When the reaction AlCpI2* → AlI2* + (Cp)* on Al/Rh-terminated RhAl(110) is calculated with rev-vdW-DF2 (remark: this method missed its lab check; close to its periodic image, so may depend on the cell's size; the barrier may be far too high, as the path may not begin at the reactant's lowest pose; only an estimate, as no saddle converged), the activation barrier from the adsorbed reactant is 1.23 eV and the energy of the transition state relative to the gas-phase reactant is -1.95 eV.